MACE-MPA-0 (machine-learned potential) run on MgRh₂Sn₂Y (P3̄m1) finished: frequency of the lowest Γ-point optical mode (negative values denote imaginary frequencies) = 78.58 cm-1
HSE06 run on AgIr₇ (Fm3̄m) finished: frequency of the lowest Γ-point optical mode (negative values denote imaginary frequencies) = 68.85 cm-1
rev-vdW-DF2 run on HSbSe2 (C2/m) finished: frequency of the lowest Γ-point optical mode (negative values denote imaginary frequencies) = 42.90 cm-1, strong-absorption onset (α = 10 μm⁻¹) = 1.842 eV, 589 nm reflectivity = 46.64 %, optical constant n at 589 nm = 4.949, k at 589 nm = 1.308, optical constant n at 193 nm = 0.844
PET-OMAD-S (machine-learned potential) run on ordered In₀.₅Al₁.₅NAs (Cmm2) (remark: doubtful: it relaxed to a cell whose proportions differ from the given one's by over 8%) finished: frequency of the lowest Γ-point optical mode (negative values denote imaginary frequencies) = 103.0 cm-1
rVV10 run on C12H9NOS2 (P21/c) (remark: doubtful: the cell isn't fully relaxed) finished: frequency of the lowest Γ-point optical mode (negative values denote imaginary frequencies) = -60.97 cm-1
SevenNet-l3i5 (machine-learned potential) run on BiO₂Sr₂Te₃Y (Cm) finished: frequency of the lowest Γ-point optical mode (negative values denote imaginary frequencies) = 37.47 cm-1
EAM (force field) run on Co3Pd5 (Pmm2) finished: frequency of the lowest Γ-point optical mode (negative values denote imaginary frequencies) = 59.30 cm-1
SevenNet-0 (machine-learned potential) run on AsNi₅V (P4/mmm) finished: frequency of the lowest Γ-point optical mode (negative values denote imaginary frequencies) = 123.6 cm-1
MEAM (force field) run on TiNi5 (C2/m) finished: frequency of the lowest Γ-point optical mode (negative values denote imaginary frequencies) = 155.6 cm-1
PBEsol run on L10 CoPd finished: frequency of the lowest Γ-point optical mode (negative values denote imaginary frequencies) = 170.5 cm-1
PET-OMat-S (machine-learned potential) run on Al₄CoCuNi₂ (P4mm) finished: frequency of the lowest Γ-point optical mode (negative values denote imaginary frequencies) = 109.2 cm-1
PBEsol run on CsLiNaNiO₂ (I4̄m2) finished: frequency of the lowest Γ-point optical mode (negative values denote imaginary frequencies) = -164.5 cm-1
PET-OMat-S (machine-learned potential) run on AgCa₂CuMnO₂S₂ (I4̄m2) finished: frequency of the lowest Γ-point optical mode (negative values denote imaginary frequencies) = -83.11 cm-1
r²SCAN run on ordered YSc₀.₅In₀.₅N₂ (Cmmm) finished: frequency of the lowest Γ-point optical mode (negative values denote imaginary frequencies) = 96.62 cm-1
MACE-MPA-0 (machine-learned potential) run on FeHfRhTl (F4̄3m) finished: frequency of the lowest Γ-point optical mode (negative values denote imaginary frequencies) = 118.2 cm-1
rVV10 run on C18H18Br2N2O2 (P-1), at 2 GPa finished: frequency of the lowest Γ-point optical mode (negative values denote imaginary frequencies) = 53.27 cm-1
MACE-MPA-0 (machine-learned potential) run on B₃ReU (P6₃/mmc), +0.8% uniaxial strain along [11-20] finished: frequency of the lowest Γ-point optical mode (negative values denote imaginary frequencies) = 106.6 cm-1
LDA run on GeSSe (P6₃mc) finished: frequency of the lowest Γ-point optical mode (negative values denote imaginary frequencies) = 32.70 cm-1
r²SCAN run on KRb3I4 (Cmmm) finished: frequency of the lowest Γ-point optical mode (negative values denote imaginary frequencies) = 25.67 cm-1
r²SCAN run on Al₂FeMn₃V₂ (Fmmm) (remark: doubtful) finished: frequency of the lowest Γ-point optical mode (negative values denote imaginary frequencies) = 110.0 cm-1
rVV10 run on C6H3I2NSe3 (P-1) finished: frequency of the lowest Γ-point optical mode (negative values denote imaginary frequencies) = 33.60 cm-1
SevenNet-0 (machine-learned potential) run on K2Al2O2TeS (Pmm2) finished: frequency of the lowest Γ-point optical mode (negative values denote imaginary frequencies) = 17.62 cm-1
MACE-MPA-0 (machine-learned potential) run on PdIn2 (I4/mcm) finished: frequency of the lowest Γ-point optical mode (negative values denote imaginary frequencies) = 65.77 cm-1
MACE-MPA-0 (machine-learned potential) run on AlO₃Ru (Pm3̄m) finished: frequency of the lowest Γ-point optical mode (negative values denote imaginary frequencies) = -283.8 cm-1
MACE-MPA-0 (machine-learned potential) run on Bi₄CdGeIn₂ (I4̄2m) finished: frequency of the lowest Γ-point optical mode (negative values denote imaginary frequencies) = 19.70 cm-1
PBEsol run on L10 FeNi, +2.25% uniaxial strain along [110], other dimensions held finished: frequency of the lowest Γ-point optical mode (negative values denote imaginary frequencies) = 202.5 cm-1
r²SCAN+D3(BJ) run on C₉H₆FeO₈ (P1̄), at 1.5 GPa finished: frequency of the lowest Γ-point optical mode (negative values denote imaginary frequencies) = 42.73 cm-1
SevenNet-0 (machine-learned potential) run on dirubidium uranium hexafluoride (P6̄2m) finished: frequency of the lowest Γ-point optical mode (negative values denote imaginary frequencies) = 40.66 cm-1
PBEsol run on GaTaY (P4/nmm) finished: frequency of the lowest Γ-point optical mode (negative values denote imaginary frequencies) = 96.16 cm-1
PBEsol run on Ni₂P₂Ta (P3̄m1) finished: frequency of the lowest Γ-point optical mode (negative values denote imaginary frequencies) = 146.8 cm-1
LDA run on γ-ZrH (P42/mmc) finished: frequency of the lowest Γ-point optical mode (negative values denote imaginary frequencies) = 143.2 cm-1
MACE-MPA-0 (machine-learned potential) run on HfTaV2O6 (R3) (remark: not the ground state) finished: frequency of the lowest Γ-point optical mode (negative values denote imaginary frequencies) = 124.9 cm-1